First-principles data

We ran DFT-PBE on Nb₅Ge₃ [I4/mcm] ((110) plane strained biaxially by -3%) and found that its atomic volume is 16.3 Å3/atom.

When Sn₃S₂Se₄ [C2/m] (C2/m-ordered, unlike-pair fraction 44%) is calculated with PET-OMat-S+D3(BJ) (machine-learned potential), the atomic volume is 24.8 Å3/atom.

When CoWP [Pnma] (-1% uniaxial deformation along [010]) is calculated with CHGNet 0.3.0 (machine-learned potential) (remark: doubtful: it relaxed to a cell whose proportions differ from the given one's by over 8%), the atomic volume is 12.2 Å3/atom.

We ran PET-OMat-S (machine-learned potential) on VMoSi [P-62m] (at 3 GPa) and found that its atomic volume is 14.0 Å3/atom.

We ran LAK on CoVO₄ [Cmmm] and found that its density of states N(E) averaged over approximately EF ± 0.2 eV is 0.285 states/eV per atom.

When In₅Ga₃Se₅S₃ [Pm] is calculated with PBE+D3, the atomic volume is 27.3 Å3/atom.

When hexagonal CsMgCl₃ ((0001) plane strained biaxially by -0.5%) is calculated with PET-MAD-S 1.6+D3(BJ) (machine-learned potential), the energy difference ΔE with respect to the unstrained lattice is 0.199 meV atom⁻¹ and the average in-plane stress (tensile positive) is -0.237 GPa.

When CsScBr2Cl [P4/mmm] (+1.5% biaxial strain in the (110) plane) is calculated with PET-MAD-S 1.6 (machine-learned potential), the energy difference ΔE with respect to the unstrained lattice is 2.334 meV atom⁻¹ and the average in-plane stress (tensile positive) is 0.805 GPa.

When Ge₃Hf₃N₈ [Pm] is calculated with DFT-PBE (remark: doubtful), the reciprocal of the direction-averaged inverse hole effective mass is 2.530 m₀.

When Ga₄TeSeS₂ [P3m1] (-2% uniaxial deformation along [1-100]) is calculated with optB88-vdW, the energy difference ΔE with respect to the unstrained lattice is 2.377 meV atom⁻¹ and the uniaxial stress σ (positive in tension) is -1.586 GPa.

We ran PET-MAD-S 1.6 (machine-learned potential) on Nb₆AlSb [Pm-3] (+1.5% uniaxial deformation along [111]) and found that its energy difference ΔE with respect to the unstrained lattice is 1.816 meV atom⁻¹ and its uniaxial stress σ (positive in tension) is 2.215 GPa.

We ran PBE+U on Li₂Co₂Ta₂O₉ [P-3c1] and found that its unit cell dimension a is 5.016 Å and its lattice constant c is 13.74 Å.